Computed values

## FeIr8 (I4/mmm)
r2SCAN + SOC results
Fe orbital moment for magnetization along the c axis: 0.097 Bohr magnetons

## orthorhombic FeZnGe (iron zinc germanide) (Pmmm, No. 47)
r2SCAN + SOC results
Fe orbital moment for magnetization along the c axis: 0.052 Bohr magnetons
orbital magnetic moment of iron with spins along the a axis: 0.053 Bohr magnetons

## Cr3MnB4 (Pmm2)
r2SCAN + SOC results
orbital moment of Mn with magnetisation in the [−0.13 0 1] direction: 0.009 Bohr magnetons
orbital moment of Mn with magnetisation in the [1 0 0.02] direction: 0.013 Bohr magnetons

## HfMnCo2 (P4/mmm)
r2SCAN + SOC results
Hf orbital moment for magnetization along the c axis: -0.022 Bohr magnetons
Mn orbital moment for magnetization along the c axis: 0.008 Bohr magnetons
orbital magnetic moment of hafnium with spins along the a axis: -0.021 Bohr magnetons
orbital magnetic moment of manganese with spins along the a axis: 0.012 Bohr magnetons

## tetragonal Zr2FeGe2 (zirconium iron germanide) (P4/mbm, No. 127)
r2SCAN + SOC results
orbital magnetic moment of iron with spins along the a axis: 0.075 Bohr magnetons

## Rh2O3(II)-type Fe2O3 (Pbcn)
r2SCAN + SOC results
orbital magnetic moment of iron with spins along the a axis: 0.017 Bohr magnetons
Fe orbital moment for magnetization along the c axis: 0.018 Bohr magnetons

## monoclinic CoRh3Ir4 intermetallic (C2/m, No. 12)
r2SCAN + SOC results
orbital moment of Co with magnetisation in the [−0.17 0 1] direction: 0.082 Bohr magnetons

## rhombohedral FePd2Au intermetallic (R3m, No. 160)
r2SCAN + SOC results
Fe orbital moment for magnetization along the c axis: 0.074 Bohr magnetons
orbital magnetic moment of iron with spins along the a axis: 0.057 Bohr magnetons

## tetragonal NiRh4CuIn2 intermetallic (P4/mmm, No. 123)
r2SCAN + SOC results
Rh orbital moment for magnetization along the c axis: 0.025 Bohr magnetons
Ni orbital magnetic moment (spin quantization axis along [110]): 0.094 Bohr magnetons
Rh orbital magnetic moment (spin quantization axis along [110]): 0.028 Bohr magnetons

## Rb2TcI4Br2 (C2/m)
r2SCAN + SOC results
Tc orbital magnetic moment (spin quantization axis along [3 0 −1]): 0.108 Bohr magnetons
Br orbital magnetic moment (spin quantization axis along [3 0 −1]): 0.008 Bohr magnetons
μ_orb of Tc (spins ∥ b): 0.062 Bohr magnetons

## rhombohedral Co3RuS8 (cobalt ruthenium sulfide) (R-3, No. 148)
r2SCAN + SOC results
orbital magnetic moment of ruthenium with spins along the a axis: 0.007 Bohr magnetons

## V6MnRu5 (Immm)
r2SCAN + SOC results
Mn orbital moment for magnetization along the c axis: 0.014 Bohr magnetons
μ_orb of Mn (spins ∥ b): 0.011 Bohr magnetons

## tetragonal MgCrON (P4/mmm, No. 123)
r2SCAN + SOC results
orbital magnetic moment of chromium with spins along the a axis: -0.023 Bohr magnetons

## rhombohedral K2EuBe2F8 (potassium europium beryllium fluoride) (R-3m, No. 166)
r2SCAN + SOC results
Eu orbital moment for magnetization along the c axis: 0.008 Bohr magnetons
orbital magnetic moment of europium with spins along the a axis: 0.008 Bohr magnetons

## tetragonal Cr2NiIr9 intermetallic (P4/mmm, No. 123)
r2SCAN + SOC results
Ni orbital moment for magnetization along the c axis: 0.002 Bohr magnetons
Ni orbital magnetic moment (spin quantization axis along [110]): 0.005 Bohr magnetons

## cubic Cs2AgCrI6 (cesium silver chromium iodide) (Fm-3m, No. 225)
r2SCAN + SOC results
I orbital moment for magnetization along the c axis: 0.010 Bohr magnetons
orbital magnetic moment of iodine with spins along the a axis: 0.011 Bohr magnetons